Q: What does PBEsol give for Nb$_{2}$MoRu$_{4}$Ag (space group P4/mmm, tetragonal) (-1% biaxial strain parallel to (001))?
A: The calculated energy band gap is 0.00 eV.

Q: What does r2SCAN-L give for C$_{6}$H$_{16}$I$_{2}$N$_{2}$Pd (space group C2/c, monoclinic) (under 3 GPa)?
A: The calculated energy band gap is 1.76 eV.

Q: What does HSE06+D3(BJ) give for ZrSn$_{2}$Se$_{3}$S$_{3}$ (space group R3, rhombohedral)?
A: The calculated energy band gap is 1.10 eV.

Task: estimate the GW (G0W0@r2SCAN) result for double perovskite Ba$_{2}$YSbO$_{6}$ (space group Fm-3m, cubic).
Answer: calculated energy band gap 6.22 eV